DFT results

Formula	Space group	System	Functional	Remark	Result
wurtzite aluminium nitride	-	molybdenum dopant on an aluminum site, total magnetization (μB): 0 for q = +3, 1 for q = +2	DD-r2SCAN + one-dimensional multiphonon theory with HSE06 coupling	other routes probably dominate; the repulsion is overstated; such values missed their lab check badly, and real capture can be far faster	hole trapping cross-section at 300 K, direct multiphonon mechanism, trap charge +2 before capture 2.5e-24 cm²
O-vacancy defect near the interface of an amorphous ZrO2 film on amorphous SiO2	-	z = 0.3 Å into a-SiO2 (z = 0 at interface 2), bonding neighbors: 1 Si, 2 Zr, EF = 0 at the a-ZrO2 VBM, O2 molecules as chemical potential reference	HISS	one site in one model; not checked against measurements	defect formation energy in charge state +1 2.41 eV; defect formation energy in charge state 0 6.16 eV
wurtzite gallium mononitride	#186	sodium dopant on a gallium site, charge 0, Cs but nearly C3v symmetry, local vibrational mode: the 3rd highest of 4, in a phonon gap	DFT-r2SCAN	-	squared amplitude of the normalised mass-weighted eigenvector on one N atom at a distance of 2.21 Å from the defect Na 0.45; squared amplitude of the normalised mass-weighted eigenvector on one N atom at a distance of 2.22 Å from the defect Na 0.30; mode kinetic energy fraction on the defect Na 0.14
ZnF2 (110)	-	ligand transfer F* + AlCl(CH3)2 → CH3* + AlFCl(CH3), which hands CH3 to a top Zn atom (originally bonded to 5 F; already with 1 CH3 in place of as many F), 1.65 nm² surface cell	HSE06-D3(BJ)//r2SCAN+rVV10	r2SCAN+rVV10 missed its lab check on barriers; a higher saddle may lie on the way; a lower path may exist; the barrier may be largely the molecule's release from another site	E(TS) − E(adsorbed state) 1.55 eV; transition-state energy relative to the separated reactants -0.60 eV; activation energy of the reverse reaction, measured from the adsorbed products 0.58 eV
TaN	P-6m2	Be on Ta's site, rich limits set by the pure elements or spontaneous vacancies, ignoring other compounds	optB86b-vdW on r2SCAN geometries	not checked against measurements	defect formation energy of dissolved Be, Ta-rich chemical potentials, bulk Be reference 3.43 eV; defect formation energy of dissolved Be, N-rich chemical potentials, bulk Be reference 0.76 eV
HCOOH* → COOH* + H* on Ru(10-15) precovered with 0.6 cymene nm⁻²	-	1.69 nm² cell, cymene: p-cymene	harmonic transition-state theory on optB88-vdW//rev-vdW-DF2	the same calculation in rev-vdW-DF2 missed its lab check on clean surfaces' barriers; the search may have missed a lower arrangement of the layer; any barrier to entering the layer is left out	base-10 logarithm of the reaction probability per incident gas molecule at 300 °C, if not blocked by the layer 0.0
amorphous Ga-Zn-O with Ga:Zn = 2:1	-	O atom (bonded to 2 Ga and 1 Zn; 3.16 Å from the defect) at interstitial H (charge -1; as H on metal; nearest metals Ga at 1.6 Å, Ga at 2.5 Å, Ga at 2.9 Å, Ga at 3.0 Å and Ga at 3.2 Å)	DFT-r2SCAN	such values missed their lab check; a learned potential made the glass; usually not the lowest form at this charge	¹⁷O quadrupole coupling C_Q (eQV_zz/h) 6.66 MHz; EFG asymmetry parameter η 0.41
quartz (silicon(IV) oxide)	#154	pair made of a gallium dopant on a silicon site and potassium in an interstitial position, charge +1, spin 1/2, about C1 symmetry, nucleus: Si with 4 O at 1.59 to 1.63 Å, 3.89 Å from the atom with the most spin	PBEsol on HSE06 geometries	HSE06, which gave the structure, may spread the hole too far	integrated spin magnetization in the atom's Voronoi volume 0.000 electrons
copper dialuminide	#140	unsupported 0.99-nm-thick nanosheet with (110) faces, made, [1-1-1] transport at 300 K, 9-atomic-layer slab with two Al-terminated surfaces, each cleaved 1.35 Å above the underlying Al layer, top side carrying an ordered Cl adlayer of 4.9 × 10¹⁴ atoms/cm²	DFT-r2SCAN	not checked against measurements	ballistic conductance per unit width 6.97 G₀/nm; Sharvin conductance per unit area 0.546 ×10¹⁵ S/m²; ballistic G/A as a fraction of the bulk value 0.572; conductivity ratio σ/σ_bulk assuming equal, constant relaxation times 0.379; G_bal/G_bal,clean along the same crystal direction 0.583
wurtzite Al0.75Sc0.25N with Zn on 8.33% of the cation sites and Hf on 8.33% of the cation sites	-	stress-free, one quasi-random Al28Sc12Hf4Zn4N48 cell, lowest unconstrained path found for polarization reversal in 48 formula units	HSE06 on r2SCAN+rVV10 geometries	-	calculated band gap (at the transition state) 3.27 eV
gas-phase ligand metathesis Nb(N(CH3)2)5 + SiH2Cl2 ⟶ Nb(N(CH3)2)4Cl + SiH2ClN(CH3)2	-	-	transition-state theory with Eckart tunneling on ωB97M-V//ωB97X-D3(BJ)	not checked against measurements	log10 of the high-pressure-limit rate constant (cm³ molecule⁻¹ s⁻¹) at 100 °C -20.0; log10 of the high-pressure-limit rate constant (cm³ molecule⁻¹ s⁻¹) at 200 °C -19.4; log10 of the high-pressure-limit rate constant (cm³ molecule⁻¹ s⁻¹) at 300 °C -19.0; log10 of the high-pressure-limit rate constant (cm³ molecule⁻¹ s⁻¹) at 400 °C -18.6
V_N–2H complex near the interface of SiO2 on the polar GaN faces	-	at a depth of 1.3 Å in GaN, measured from interface 1 between its Ga face (0001) and SiO2	HISS	one site in one model; the defect moves or rebonds away from this site; includes a wider rearrangement of the stack; not checked against measurements	energy released on binding 2 free H atoms at constant charge 0 4.30 eV; energy released on binding 2 free H atoms at constant charge -1 5.04 eV; energy to remove 2 H atoms to the free-atom limit, Fermi level at the bottom of the GaN conduction band 5.04 eV
amorphous In-Ga oxide (In:Ga = 1:5)	-	O atom (bonded to 1 In and 2 Ga at 1.84 to 2.25 Å), defect-free, quenched sample 5	r2SCAN with semicore states	such values missed their lab check; a learned potential made the glass	¹⁷O quadrupole coupling C_Q (eQV_zz/h) 5.74 MHz
α-aluminum(III) oxide	#167	pair made of a nitrogen dopant on an oxygen site and copper in an interstitial position, charge -1, spin 1/2, about C1 symmetry, nucleus: Al with 5 O at 1.79 to 2.08 Å and 1 Cu at 2.12 Å, with the most spin	PBEsol on HSE06 geometries	this charge is never the stable one; the isotropic part lacks core polarization	isotropic ²⁷Al HFCC 833 MHz; axial part b of the aluminum-27 hyperfine interaction (A∥ = A_iso + 2b) 20.8 MHz
N on O's site in amorphous InGaZnO4 of low density (4.75 g/cm³)	-	at an O site originally bonded to Ga at 1.84 Å, In at 2.04 Å, In at 2.11 Å	DFT-r2SCAN	a learned potential made the glass; not checked against measurements, and a related check on crystals missed; one site in one model	ε(+/-) − Ev 0.91 eV
surface reaction Mo(C6H6)2* → Mo(C6H6)* + C6H6* over Si-terminated tetragonal MoSi2(112) pre-covered by 4.8 H atoms per square nanometre	-	surface cell area 1.65 nm²	r2SCAN+rVV10//rev-vdW-DF2	the same calculation in rev-vdW-DF2 missed its lab check on clean surfaces' barriers; the path may rise further; only an estimate, as no saddle converged	activation barrier relative to the adsorbed reactant 2.02 eV; apparent activation energy relative to the gas-phase reactant 0.80 eV
gaseous TeH(NEt2)	-	name: (diethylamido)hydridotellurium	ωB97M-V//ωB97X-D3(BJ)	the ion is at best metastable	positive-ion energy change on relaxing from the neutral's geometry -0.94 eV
antipolar orthorhombic (Pbca) HfO2 with Al on 6.25% of the cation sites and Ta on 6.25% of the cation sites	-	clamped to the polar phase's (001) plane at +2% biaxial strain, in its own lowest orientation, one quasi-random Hf28Al2Ta2O64 cell	r2SCAN+rVV10	-	average effective coordination number of Al 4.7; average bond length lav of Al 1.939 angstrom; average effective coordination number of Hf 6.8; average bond length lav of Hf 2.144 angstrom; average effective coordination number of Ta 6.7; average bond length lav of Ta 2.056 angstrom
hydroxylated β-Ga2O3(010) (5.8 terminal OH/nm², 5.8 bridging OH/nm²)	-	Ti atom (in C9H21O3Ti; bonded to 3 O, and to 3 O of the surface) of the adsorbed product of the step O-H* + Ti(OiPr)4 → O-Ti(OiPr)3* + iPrOH, at a coverage of 0.73/nm²	r2SCAN ΔSCF on r2SCAN+rVV10 geometries	not checked against measurements; the product may have lower forms; less sure for a transition metal in a compound	core-level Ti 2p3/2 binding-energy shift (relative to Ti bonded to 4 O in gaseous Ti(OiPr)4) 0.65 eV; initial-state part of the Ti 2p3/2 shift (relative to Ti bonded to 4 O in gaseous Ti(OiPr)4) 1.89 eV; final-state (screening) part of the Ti 2p3/2 shift (relative to Ti bonded to 4 O in gaseous Ti(OiPr)4) -1.24 eV
reaction Ir(EtCp)(cod)* → Ir(cyclo[CCH2CH2CHCHCH2CH2CH])(EtCp)* + H* on Ir(100)	-	cod: 1,5-cyclooctadiene	optB88-vdW//rev-vdW-DF2	this method puts whole depositions too far uphill; an adsorbate's ring lies on the surface, and has nearly left its metal	ΔrE for separately adsorbed species -3.25 eV
GaAl7N8	#8	manganese dopant on a gallium site, alloy with an ordered atomic arrangement	DD-RSH-CAM	this method missed its lab check on levels	zero-phonon line (ZPL) for electron capture at q = 0 3.67 eV; lattice relaxation energy for electron capture by the 0 charge state 0.88 eV; mean energy of the phonons coupled to electron capture by a center of charge 0 88 meV; lower bound on the Huang–Rhys factor S for electron capture in charge state 0 10.1; classical energy barrier to non-radiative electron capture by the defect in charge state 0 2.19 eV; luminescence peak if a centre of charge 0 captures an electron radiatively 2.78 eV
Ca/Nb co-substituted Pca2₁ ZrO2 (Ca on 6.25% of cation sites, Nb on 12.5% of cation sites)	-	σ = 0, Zr26Nb4Ca2O64 SQS (one configuration), homogeneous P reversal through Pbcm, O anions traversing the metal planes	HSE06 on r2SCAN+rVV10 geometries	-	calculated band gap (at the transition state) 4.30 eV
amorphous phase of In-Ga-Zn-O with 3:2:1 cation stoichiometry	-	H atom (neighbours Zn at 1.85 Å (which has 3 O), In at 1.90 Å (4 O); nearest O at 2.71 and 2.71 Å) at an O vacancy holding one H (charge +1; as H on metal; the missing O was bonded to 1 In, 1 Ga and 2 Zn; nearest metals In at 2.0 Å, Zn at 2.1 Å, Zn at 2.3 Å, Ga at 2.5 Å and In at 3.6 Å)	LAK on r2SCAN geometries	such values missed their lab check, which had only other elements; a learned potential made the glass; includes a lasting rearrangement of the glass	C_Q (e²qQ/h) of ²H 0.043 MHz; EFG asymmetry parameter η 0.22
Ni	Fm-3m	kink in the B step (close-packed, with a triangular microfacet) on the (111) surface, unreconstructed, from the vicinal (13 15 7) surface with kinks 8.6 Å apart and terraces 7.1 Å wide	LDA on rescaled PBEsol geometries	the same calculation in r2SCAN+rVV10 missed its lab check	kink formation energy Ek 238 meV; estimated mean kink–kink distance for noninteracting thermal kinks at T = 25 °C 1300 nm; estimated mean kink–kink distance for noninteracting thermal kinks at T = 200 °C 42 nm; estimated mean kink–kink distance for noninteracting thermal kinks at T = 400 °C 7.7 nm